Calculated properties

1. AlNiPd$_{2}$ (#225): r²SCAN lightness (L*) 76, a* -3, CIELAB yellow-blue coordinate b* -4, chroma C* 5
2. Al$_{3}$Cu$_{2}$Ni (#65): r²SCAN lightness (L*) 83, a* 0.00, CIELAB yellow-blue coordinate b* 0.00, chroma C* 0.00
3. Tl$_{4}$As (#125): r2SCAN+rVV10 lightness (L*) 82, a* 1, CIELAB yellow-blue coordinate b* -3, chroma C* 3
4. IrCoMnV (#47): r²SCAN lightness (L*) 81, a* -2, CIELAB yellow-blue coordinate b* 0.00, chroma C* 2
5. SnIrSc (#194): r²SCAN lightness (L*) 75, a* -1, CIELAB yellow-blue coordinate b* 0.00, chroma C* 1
6. Zr3Se (Pnma): r²SCAN lightness (L*) 79, a* 1, CIELAB yellow-blue coordinate b* 0.00, chroma C* 1
7. GeTe (#166): r2SCAN+rVV10 lightness (L*) 76, a* 0.00, CIELAB yellow-blue coordinate b* -5, chroma C* 5
8. InZn$_{2}$Ir$_{2}$NiZr$_{3}$ (#38): r²SCAN lightness (L*) 79, a* -1, CIELAB yellow-blue coordinate b* 0.00, chroma C* 1
9. GaPd$_{6}$Ba$_{2}$Ge (#12): r²SCAN lightness (L*) 77, a* -1, CIELAB yellow-blue coordinate b* -4, chroma C* 4
10. RuLa$_{2}$ (#62): r²SCAN lightness (L*) 78, a* 0.00, CIELAB yellow-blue coordinate b* 0.00, chroma C* 1
11. AuLa$_{2}$Sb$_{4}$ (#115): r2SCAN+rVV10 lightness (L*) 70, a* -1, CIELAB yellow-blue coordinate b* -1, chroma C* 1
12. Au$_{2}$HfCa (#123): r²SCAN lightness (L*) 73, a* 0.00, CIELAB yellow-blue coordinate b* 7, chroma C* 7
13. Rh$_{7}$Tm$_{4}$Ge$_{6}$ (#229): r²SCAN lightness (L*) 80, a* -3, CIELAB yellow-blue coordinate b* 9, chroma C* 10
14. Ti$_{3}$C$_{2}$P (#194): r²SCAN lightness (L*) 77, a* 4, CIELAB yellow-blue coordinate b* 2, chroma C* 4
15. Au$_{8}$MgGe$_{2}$ (#12): r²SCAN lightness (L*) 88, a* 0.00, CIELAB yellow-blue coordinate b* 5, chroma C* 5
16. NbTi$_{2}$N$_{3}$ (#71): r²SCAN lightness (L*) 92, a* -2, CIELAB yellow-blue coordinate b* 17, chroma C* 17
17. Ga$_{4}$In$_{3}$Ge$_{2}$ (#189): r²SCAN lightness (L*) 93, a* 0.00, CIELAB yellow-blue coordinate b* -1, chroma C* 1
18. ZnCu$_{2}$CaSi (#44): r²SCAN lightness (L*) 82, a* -2, CIELAB yellow-blue coordinate b* -1, chroma C* 3
19. IrRh$_{2}$Mn (#123): r²SCAN lightness (L*) 87, a* 2, CIELAB yellow-blue coordinate b* 1, chroma C* 2
20. Y2NiCu3 (Pmm2): r²SCAN lightness (L*) 80, a* 3, CIELAB yellow-blue coordinate b* 2, chroma C* 4
21. SnPd$_{7}$Si$_{2}$ (#139): r²SCAN lightness (L*) 80, a* -1, CIELAB yellow-blue coordinate b* 2, chroma C* 2
22. K3Mn2O8 (R-3m): r2SCAN+U lightness (L*) 53, a* -4, CIELAB yellow-blue coordinate b* 10, chroma C* 11
23. Ni$_{6}$La$_{12}$Te (#204): r²SCAN lightness (L*) 78, a* 1, CIELAB yellow-blue coordinate b* 4, chroma C* 4
24. Rh$_{2}$Ti (#62): r²SCAN lightness (L*) 80, a* 1, CIELAB yellow-blue coordinate b* -2, chroma C* 3
25. InNbTa (#107): r²SCAN lightness (L*) 75, a* 1, CIELAB yellow-blue coordinate b* -1, chroma C* 2
26. Al$_{4}$Co$_{5}$Fe (#123): r²SCAN lightness (L*) 77, a* 0.00, CIELAB yellow-blue coordinate b* 2, chroma C* 2
27. Pt$_{4}$CaSr$_{2}$Ge$_{3}$ (#115): r²SCAN lightness (L*) 73, a* -1, CIELAB yellow-blue coordinate b* 8, chroma C* 8
28. LaNiPd2Ga4 (R-3m): r²SCAN lightness (L*) 76, a* 1, CIELAB yellow-blue coordinate b* 1, chroma C* 1
29. SnRhSr (#129): r2SCAN+rVV10 lightness (L*) 74, a* 8, CIELAB yellow-blue coordinate b* 4, chroma C* 9
30. SnAuAs$_{2}$ (#12): r²SCAN lightness (L*) 79, a* 2, CIELAB yellow-blue coordinate b* 0.00, chroma C* 2
31. Ir$_{2}$Nb$_{3}$Ti$_{3}$ (#155): r²SCAN lightness (L*) 84, a* -1, CIELAB yellow-blue coordinate b* 2, chroma C* 2
32. PdTi$_{2}$C (#194): r²SCAN lightness (L*) 73, a* -2, CIELAB yellow-blue coordinate b* 0.00, chroma C* 2